Simulation summary

Q: What does PBEsol+D3 give for cubic ordered Mg0.25Hg0.75Te [P-43m] (remark: doubtful: it includes the strain energy of another functional's geometry)?
A: The energy of mixing from HgTe and MgTe in the F-43m structure is 13.14 meV/atom.